With CCSD(T)//ωB97X-D3(BJ), we obtain for the gas-phase ion-pair formation e⁻ + HfI(NMe2) → HfI⁺ + NMe2⁻ + e⁻ (remark: not checked against measurements) a thermochemical onset at 0 K of 10.62 eV. Calculations on the gas-phase ion-pair formation e⁻ + TaF3(NH2) → TaF3⁺ + NH2⁻ + e⁻ with ωB97M-V//ωB97X-D3(BJ) (remark: not checked against measurements) yield a thermochemical onset at 0 K of 11.28 eV. Calculations on the reaction MgCl(NCO)(g) + e⁻ → MgCl⁺(g) + NCO(g) + 2e⁻ with CCSD(T)//ωB97X-D3(BJ) (remark: not checked against measurements) yield a thermochemical onset at 0 K of 12.49 eV. Calculations on the gas-phase dissociative electron attachment e⁻ + WI2 → WI + I⁻ with r²SCAN-D4//ωB97X-D3(BJ) (remark: not checked against measurements) yield a thermochemical onset at 0 K of 0.21 eV. With ωB97M-V//ωB97X-D3(BJ), we obtain for the gas-phase dissociative electron attachment e⁻ + NbCl4(SMe) → NbCl4 + SMe⁻ (remark: not checked against measurements) a thermochemical onset at 0 K of 0.09 eV. With PBE0-D3(BJ)//ωB97X-D3(BJ), we obtain for the ionizing electron–W(NO) collision yielding NO⁺ + W + 2e in the gas phase (remark: not checked against measurements; a ground state's spin is unsure) a thermochemical onset at 0 K of 12.64 eV. Calculations on the gas-phase ion-pair formation e⁻ + Ge(OH)(dmap) → Ge(dmap)⁺ + OH⁻ + e⁻ (dmap: 1-dimethylamino-2-propoxo) with B2GP-PLYP-D3(BJ)//ωB97X-D3(BJ) (remark: not checked against measurements) yield a thermochemical onset at 0 K of 7.81 eV. With CCSD(T)//ωB97X-D3(BJ), we obtain for fragmentation of a free VCl molecule into V⁺ + Cl⁻ by inelastic electron scattering (remark: not checked against measurements) a thermochemical onset at 0 K of 7.48 eV. With ωB97M-V//ωB97X-D3(BJ), we obtain for the gas-phase dissociative electron attachment e⁻ + SbOCl2 → SbCl2 + O⁻ (remark: not checked against measurements) a thermochemical onset at 0 K of 1.47 eV. With CCSD(T)//ωB97X-D3(BJ), we obtain for H⁻ production by DEA to gas-phase AsH2(NH2) with AsH(NH2) as the neutral fragment (remark: not checked against measurements) a thermochemical onset at 0 K of 2.18 eV. Calculations on the gas-phase ion-pair formation e⁻ + Al(CF3)Cl2 → Al(CF3)Cl⁺ (rearranged) + Cl⁻ + e⁻ with PBE0-D3(BJ)//ωB97X-D3(BJ) (remark: not checked against measurements) yield a thermochemical onset at 0 K of 8.01 eV. With PBE0-D3(BJ)//ωB97X-D3(BJ), we obtain for the gas-phase ion-pair formation e⁻ + HfCp(OMe)2 → Hf(OMe)2⁺ + Cp⁻ + e⁻ (remark: not checked against measurements) a thermochemical onset at 0 K of 8.53 eV. With ωB97M-V//ωB97X-D3(BJ), we obtain for the gas-phase dissociative electron attachment e⁻ + LaH2(NH2) → LaH2 + NH2⁻ (remark: not checked against measurements) a thermochemical onset at 0 K of 3.60 eV. Calculations on O-atom loss on electron ionization of gaseous ReOF2 (products: ReF2⁺ + O + 2 e⁻) with r²SCAN-D4//ωB97X-D3(BJ) (remark: not checked against measurements) yield a thermochemical onset at 0 K of 16.05 eV. With ωB97M-V//ωB97X-D3(BJ), we obtain for H⁻ formation from gaseous PbH2 by electron-induced ion-pair dissociation, leaving PbH⁺ (remark: not checked against measurements) a thermochemical onset at 0 K of 8.65 eV. With r²SCAN-D4//ωB97X-D3(BJ), we obtain for the gas-phase ion-pair formation e⁻ + AlH(NEtMe2) → Al(NEtMe2)⁺ + H⁻ + e⁻ (remark: not checked against measurements) a thermochemical onset at 0 K of 7.06 eV.